Calculations on a Si atom (bonded to 1 O at 1.78 Å and 2 Si at 2.36 to 2.37 Å; 0.0 Å from the defect's centre; 0.3 Å into the Si from the interface) at a Si dangling bond (backed by two Si and one O) (charge -1; 0.3 Å into the Si from the interface) in a stack of HfSiO4 on Si(001) with PBEsol ΔSCF on HSE06 geometries (remark: atoms' shifts narrowly missed their lab check; one small model of the interface; the frozen core made Si's shifts 12% too large in test molecules) yield a Si 2p core-level shift relative to the same atom in the defect-free structure of -1.24 eV, an initial-state contribution to the Si 2p core-level shift relative to the same atom without the defect of -0.83 eV and a final-state (screening) contribution to the Si 2p binding energy shift relative to the same atom in the defect-free structure of -0.41 eV.
Calculations on a Si atom (bonded to 3 O at 1.58 to 1.69 Å and 1 F at 1.61 Å; bonded to the added F; 0.3 Å into the amorphous SiO2 from the interface) at an O vacancy with added H and F (charge +2; 0.3 Å into the amorphous InGaZnO4 from the interface) in a stack of amorphous InGaZnO4 capped with amorphous SiO2 with r2SCAN ΔSCF on HSE06 geometries (remark: atoms' shifts narrowly missed their lab check; one small model of the interface; includes a wider rearrangement of the stack; the frozen core made Si's shifts 12% too large in test molecules) yield a Si 2p BE shift (reference: mean peak position inside the amorphous SiO2, defect absent) of 0.92 eV.
Calculations on a Si atom (bonded to 1 O at 1.67 Å and 3 N at 1.69 to 1.71 Å; 1.6 Å from the defect's centre; 1.4 Å into the amorphous Si2N2O from the interface) at an N vacancy (charge +1; 0.7 Å into the amorphous Si2N2O from the interface) in a stack of (001)Si/Si2N2O structure with HSE06 ΔSCF (remark: atoms' shifts narrowly missed their lab check; one small model of the interface; atoms move off their sites; the frozen core made Si's shifts 12% too large in test molecules) yield a Si 2p core-level shift relative to the same atom in the defect-free structure of 0.52 eV.
Calculations on a Si atom (bonded to 3 Si at 2.33 to 2.34 Å and 1 Ge at 2.38 Å; 2.6 Å from the defect's centre; 0.7 Å into the Si from the interface) at interstitial H (charge -1; 0.5 Å into the Si from the interface) in a stack of pseudomorphic Si0.5Ge0.5/Si(001) with r2SCAN ΔSCF on HSE06 geometries (remark: atoms' shifts narrowly missed their lab check; one small model of the interface; the frozen core made Si's shifts 12% too large in test molecules; includes this model's interface dipole) yield a Si 2p core-level shift (CLS) from the mean binding energy inside the Si0.5Ge0.5 in the absence of the defect of -0.48 eV.